Computed values

We ran r2SCANh on Ti3SnO8 [P2, #3] and found that its mean atomic volume is 10.5 Å³/atom.
When BaGe2O5 [C2/c, #15] is calculated with r2SCAN, without spin-orbit coupling, over all directions, the conduction-band effective mass is 0.47 m0.
When a (0001) slab of SrZn2P2 [P-3m1, #164] is calculated with r2SCAN, the E_surf is 0.58 J/m².
When Ga2SeS [P-6m2, #187] is calculated with r2SCAN+rVV10, the bulk modulus B is 34 GPa.
When a (11-1) slab of ZrTaO4 [P21/c, #14] is calculated with r2SCAN+rVV10, the workfunction is 3.62 eV.
We ran HSE06 on AgInTeS [I212121, #24] and found that its theoretical band gap E_g is 1.15 eV.
When a (103) slab of MgCoNi [Imma, #74] is calculated with r2SCAN, the E_surf is 1.85 J/m².
We ran r2SCAN on HfNbN [P4/nmm] and found that its width of the photon-energy range with indefinite permittivity is 0.00 eV, its chroma in the L*a*b* color space is 21, its color coordinate L* is 76.6, its CIE a* is 7, its color coordinate b* is 20 and its smallest principal value of ħω_p is 4.33 eV.